DFT results

compound; case; theory; remark; smallest-magnitude principal value of the ¹⁷O hyperfine tensor [MHz]; ¹⁷O A-tensor eigenvalue of intermediate magnitude [MHz]; ¹⁷O principal hyperfine coupling constant (largest in magnitude) [MHz]; core-polarisation term of the isotropic ¹⁷O HFCC [MHz]
α-Al2O3; Ag at the Al position, charge -1, spin 1/2, about C1 symmetry, nucleus: O with 3 Al at 1.77 to 1.89 Å and 1 Ag at 2.10 Å, 2.1 Å from the atom with the most spin; hybrid DFT (HSE06); -; -2.18; -2.26; -18.1; 3.79
monoclinic HfO2; Si at the Hf position next to Si at the Hf position, charge -1, spin 1/2, about C1 symmetry, nucleus: O with 1 Si at 1.67 Å and 2 Hf at 2.12 to 2.19 Å, 1.67 Å from the atom with the most spin; hybrid DFT (HSE06); this charge is never the stable one; -44.3; -45.4; -67.8; 4.86